{"formula": "N_O + H near the interface of amorphous Al₂O₃ on amorphous InGaZnO₄", "case": "distance from interface 1 into the amorphous InGaZnO₄: 2.5 Å", "xc": "r²SCAN", "remark": "one site in one model; shallow levels aren't counted; the passivant doesn't stay bonded at the defect; includes a wider rearrangement of the stack", "stable charge state at the a-InGaZnO₄ VBM [e]": 4, "equilibrium charge state at E_F = E_C in a-InGaZnO₄ [e]": 0.00}
{"formula": "O-vacancy defect near the interface of an amorphous SiO₂ film on amorphous InGaZnO₄ (model #2)", "case": "at a depth of 6.6 Å in amorphous InGaZnO₄ from interface 1, with 3 Ga and 1 In nearest neighbors", "xc": "HISS", "remark": "one site in one model; shallow levels aren't counted; a nearby site is lower; a lower state of another sort isn't counted; a lower structure may be missing", "stable charge state at the a-InGaZnO₄ VBM [e]": 2, "equilibrium charge state at E_F = E_C in a-InGaZnO₄ [e]": 0.00}